compound; space group; case; theory; remark; theoretical E_g [eV]
WCoAs2; P63/mmc; -; WC; -; 0.00
BeMgGe2P4; I-4; -; PBEsol0; doubtful: the k-points may have missed a band edge, or a crossing of bands; 2.52
BiMn2Sb3; Fmm2; same cell size and shape as Ti2BiSb3; HSE06; -; 0.00
PdMg2Ba; Cmcm; -; GAM; -; 0.00